Q: What does r2SCAN give for ruthenium silicide (Ru2Si) in Pnma?
A: The Ru 4d partial density of states at the Fermi level per eV per Ru atom is 0.97 and the Si 3p partial density of states at the Fermi level per eV per Si atom is 0.11.

Q: What does r2SCAN give for MnNiRuZn intermetallic in P4mm (remark: metallic, and in good metals electrons carry most of the heat)?
A: The Pugh's ductility index (B/G) is 2.13, the P-wave velocity V_P is 5.58 km/s, the speed of sound (transverse waves) is 3.00 km/s, the mean sound velocity v_m is 3.35 km/s, the T_Debye is 428 K and the lower limit of lattice thermal conductivity is 1.2 W/mK.

Q: What does r2SCAN+U+rVV10 shifted to the HSE06 gap give for Na2Fe2Cl7 in P21?
A: The calculated absorption onset relative to the band gap is 1.17 eV, the threshold energy for direct absorption of 10 per micrometer is 3.49 eV, the α at 589 nm (direct transitions only) is 0.00 per μm and the theoretical maximum power conversion efficiency of a 0.5 μm thick solar cell from direct absorption is 2.6 %.

Task: estimate the r2SCAN result for KMgH9C2O10 in P-1.
Answer: electron effective mass m_n* (density of states) 0.59 m_0, effective DOS N_c (T = 300 K) 1.1e+19 cm⁻³, splitting between the lowest and second-lowest conduction bands 0.95 eV, m_h* 23 m_0, hole density-of-states effective mass 21 m_0 and 300 K effective density of valence-band states N_V 2.4e+21 cm⁻³

Q: What does r2SCAN give for NiPdAl intermetallic in P4/nmm?
A: The abs. cross section per particle volume (small sphere in water, 400–700 nm) is 19 μm²/μm³ and the abs. cross section per particle volume (small sphere in water, 700–1350 nm) is 7.5 μm²/μm³.

Task: estimate the r2SCAN result for Mg3Ni2PtIn3 intermetallic in P-62m.
Answer: abs. cross section per particle volume (small sphere in water, 400–700 nm) 13 μm²/μm³ and abs. cross section per particle volume (small sphere in water, 700–1350 nm) 5.0 μm²/μm³

Task: estimate the r2SCAN shifted to the HSE06 gap result for GdO2 in C2/m.
Answer: threshold energy for direct absorption of 1 per micrometer 5.74 eV, calculated absorption onset relative to the band gap 0.24 eV, threshold energy for direct absorption of 10 per micrometer 5.86 eV, α at 589 nm (direct transitions only) 0.00 per μm and theoretical maximum power conversion efficiency of a 0.5 μm thick solar cell from direct absorption 0.0 %

Task: estimate the r2SCAN+rVV10 result for C3H5N5 in P21/c.
Answer: hole effective mass along [010] 2.8 m_0, hole effective mass at 11 degrees from the crystallographic c direction 13 m_0 and hole effective mass m_h* at 11° from the (100) normal 39 m_0

Task: estimate the r2SCAN+rVV10 result for ordered Hg0.75Cd0.25H in Immm.
Answer: volume 21.6 Å3/atom

Task: estimate the r2SCAN result for yttrium cobalt germanide (Y2CoGe2) in C2/m.
Answer: bulk modulus 92 GPa

Q: What does r2SCAN give for CuAu5 intermetallic in P-62m?
A: The first-neighbor distance r(Au–Au) is 2.79 Å and the first-neighbor distance r(Cu–Au) is 2.86 Å.

Q: What does r2SCAN give for Sc2PtAl in Pmm2?
A: The DOS at E_F with SOC is 0.36 per eV per atom and the cohesive energy including spin-orbit coupling is 5.08 eV/atom.

Task: estimate the r2SCAN+rVV10 result for Ba2BiTe in Cmcm.
Answer: Bi spin moment magnitude (with SOC) 0.00 μB

Task: estimate the r2SCAN+rVV10 result for potassium cerium uranium telluride (K2CeUTe4) in P2/m.
Answer: magnetisation μ_0M 0.16 T

Task: estimate the r2SCAN result for LaBi7Ti6O24 in P1.
Answer: electron effective mass m_n* (density of states) 2.4 m_0, effective DOS N_c (T = 300 K) 9.3e+19 cm⁻³, splitting between the lowest and second-lowest conduction bands 0.00 eV, m_h* 6.4 m_0, hole density-of-states effective mass 5.8 m_0 and 300 K effective density of valence-band states N_V 3.5e+20 cm⁻³

Task: estimate the r2SCAN result for RuRh3In4 in P4/mmm.
Answer: mean Ru Bader volume 17.9 Å3, mean Rh Bader volume 18.0 Å3 and mean In Bader volume 14.9 Å3